DFT results

| formula | space group | method | result |
|---|---|---|---|
| V3CoIr6 | P21/m | r2SCAN meta-GGA | nearest neighbours (Co–Ir) 2.57 Å; nearest neighbours (V–Ir) 2.59 Å; nearest neighbours (Ir–Ir) 2.64 Å |
| La6Se5S | C2/m | r²SCAN+rVV10 | nearest neighbours (La–S) 2.93 Å; nearest neighbours (La–Se) 3.02 Å |
| Rb2CmO3 | C2/m | r2SCAN meta-GGA | nearest neighbours (Cm–O) 2.29 Å; nearest neighbours (Rb–O) 2.70 Å |
| HfTiSi2 | Pmc21 | r2SCAN meta-GGA | nearest neighbours (Si–Si) 2.42 Å; nearest neighbours (Hf–Si) 2.62 Å; nearest neighbours (Ti–Si) 2.64 Å |
| Ag2PuF6 | Immm | r2SCAN meta-GGA | nearest neighbours (Pu–F) 2.21 Å; nearest neighbours (Ag–F) 2.51 Å |
| NiCuZn2 | P4/mmm | r2SCAN meta-GGA | nearest neighbours (Cu–Zn) 2.53 Å; nearest neighbours (Ni–Zn) 2.53 Å |
| Sc2PdZn6 | C2/m | r2SCAN meta-GGA | nearest neighbours (Pd–Zn) 2.47 Å; nearest neighbours (Zn–Zn) 2.50 Å; nearest neighbours (Sc–Zn) 2.86 Å |
| Ti9Zn2Al | P4/mmm | r2SCAN meta-GGA | nearest neighbours (Ti–Ti) 2.82 Å; nearest neighbours (Ti–Zn) 2.83 Å; nearest neighbours (Ti–Al) 2.85 Å |
| K2Cd2TeO6 | C2/m | r2SCAN meta-GGA | nearest neighbours (Te–O) 1.95 Å; nearest neighbours (Cd–O) 2.31 Å; nearest neighbours (K–O) 2.70 Å |
| YIrAl11 | C2/m | r2SCAN meta-GGA | nearest neighbours (Al–Al) 2.58 Å; nearest neighbours (Ir–Al) 2.58 Å; nearest neighbours (Y–Al) 3.24 Å |
| BaYGaS4 | P21/m | r²SCAN+rVV10 | nearest neighbours (Ga–S) 2.23 Å; nearest neighbours (Y–S) 2.72 Å; nearest neighbours (Ba–S) 2.99 Å |
| Ho5Ga3 | P4/ncc | r2SCAN meta-GGA | nearest neighbours (Ga–Ga) 2.61 Å; nearest neighbours (Ho–Ga) 2.99 Å |
| C7H19IN2 | P21 | r²SCAN+rVV10 | nearest neighbours (H–N) 1.02 Å; nearest neighbours (C–H) 1.09 Å; nearest neighbours (H–I) 2.53 Å |
| La4RuSeS2 | P2/m | r²SCAN+rVV10 | nearest neighbours (La–Ru) 2.75 Å; nearest neighbours (La–S) 2.92 Å; nearest neighbours (La–Se) 3.01 Å |
| LaRh2IrB | P4/mmm | r2SCAN meta-GGA | nearest neighbours (Ir–B) 2.11 Å; nearest neighbours (Rh–B) 2.15 Å; nearest neighbours (La–Rh) 3.01 Å |
| Cs2LiCmI6 | Fm-3m | r²SCAN+rVV10 | nearest neighbours (Li–I) 2.93 Å; nearest neighbours (Cm–I) 3.04 Å; nearest neighbours (Cs–I) 4.22 Å |
| Sr5AgAu2 | I4/mcm | r2SCAN meta-GGA | nearest neighbours (Au–Au) 2.97 Å; nearest neighbours (Sr–Au) 3.28 Å; nearest neighbours (Sr–Ag) 3.56 Å |
| Na2TcF7 | C2/c | r2SCAN meta-GGA | nearest neighbours (Tc–F) 1.92 Å; nearest neighbours (Na–F) 2.32 Å |
| CaAu4Cd2 | I4/mmm | r2SCAN meta-GGA | nearest neighbours (Cd–Cd) 2.78 Å; nearest neighbours (Au–Au) 2.82 Å; nearest neighbours (Ca–Au) 3.07 Å |
| BaNi5Ga3 | Cmcm | r2SCAN meta-GGA | nearest neighbours (Ni–Ga) 2.32 Å; nearest neighbours (Ni–Ni) 2.42 Å; nearest neighbours (Ba–Ga) 3.28 Å |
| ZrSbH | P-6m2 | r2SCAN meta-GGA | nearest neighbours (Zr–H) 2.18 Å; nearest neighbours (Sb–H) 2.95 Å |
| Ba8In | I4/mmm | r2SCAN meta-GGA | nearest neighbours (Ba–In) 3.79 Å; nearest neighbours (Ba–Ba) 4.17 Å |
| Sr2YPaN4 | P2/m | r2SCAN meta-GGA | nearest neighbours (Pa–N) 2.28 Å; nearest neighbours (Y–N) 2.44 Å; nearest neighbours (Sr–N) 2.65 Å |
| ZrZn2Ge | P4/mmm | r2SCAN meta-GGA | nearest neighbours (Zn–Zn) 2.80 Å; nearest neighbours (Zr–Ge) 2.80 Å |
| KCa2TcN4 | Pmn21 | r2SCAN meta-GGA | nearest neighbours (Tc–N) 1.80 Å; nearest neighbours (Ca–N) 2.32 Å; nearest neighbours (K–N) 2.78 Å |
| Rb2YbMgBi2 | P-4m2 | r²SCAN+rVV10 | nearest neighbours (Mg–Bi) 3.10 Å; nearest neighbours (Yb–Bi) 3.10 Å; nearest neighbours (Rb–Bi) 3.84 Å |
| Y3FeGe3 | C2/m | r2SCAN meta-GGA | nearest neighbours (Fe–Ge) 2.42 Å; nearest neighbours (Ge–Ge) 2.71 Å; nearest neighbours (Y–Ge) 2.93 Å |
| AcGeIrO6 | P-31c | r2SCAN meta-GGA | nearest neighbours (Ge–O) 1.90 Å; nearest neighbours (Ir–O) 1.96 Å; nearest neighbours (Ac–O) 2.53 Å |
| Cs2Mo3O9(TeO3) | P63 | r2SCAN meta-GGA | nearest neighbours (Mo–O) 1.73 Å; nearest neighbours (Te–O) 1.88 Å; nearest neighbours (Cs–O) 3.05 Å |
| Ba3Ga2Sn4 | C2/m | r2SCAN meta-GGA | nearest neighbours (Ga–Sn) 2.74 Å; nearest neighbours (Ba–Ga) 3.36 Å |
| SnSb6Te10 | R-3m | r²SCAN+rVV10 | nearest neighbours (Sb–Te) 3.00 Å; nearest neighbours (Sn–Te) 3.13 Å |
| BaCuAs2 | Fmm2 | r2SCAN meta-GGA | nearest neighbours (As–As) 2.44 Å; nearest neighbours (Cu–As) 2.44 Å; nearest neighbours (Ba–As) 3.30 Å |